DFT results

Ru on one Si site 5.4 Å below the Si-terminated C49-TiSi₂(021) surface (axes a < c < b) was studied in r2SCAN+rVV10 on rescaled rev-vdW-DF2 geometries (remark: the same calculation in rev-vdW-DF2 missed its lab check on pure metals; the real surface would probably be partly covered by its own adatoms), where its substitution energy (Ru taken from solid Ru, Si returned to solid Si) equals 1.17 eV.
Pt in place of one Al atom 2.9 Å below the Al-terminated NiAl(100) surface was studied in BEEF-vdW on rescaled rev-vdW-DF2 geometries (remark: the same calculation in rev-vdW-DF2 missed its lab check on pure metals; the clean slab may be magnetic), where its substitution energy (Pt taken from solid Pt, Al returned to solid Al) equals 0.15 eV.
Within BEEF-vdW on rescaled rev-vdW-DF2 geometries, Sc in place of one Mo atom 2.4 Å below the Si-terminated hexagonal MoSi2(10-11) surface (remark: the same calculation in rev-vdW-DF2 missed its lab check on pure metals) is found to have a substitution energy (Sc taken from solid Sc, Mo returned to solid Mo) of 0.56 eV and a segregation energy (from the like site 4.6 Å deep, negative if this site is favored) of -0.01 eV.
Cu-doped Ru(10-11) (one substitutional dopant, site 2.3 Å below the surface) was studied in BEEF-vdW on rescaled rev-vdW-DF2 geometries (remark: the same calculation in rev-vdW-DF2 missed its lab check on pure metals), where its substitution energy (Cu taken from solid Cu, Ru returned to solid Ru) equals 1.06 eV and its segregation energy (from the like site 4.4 Å deep, negative if this site is favored) equals 0.21 eV.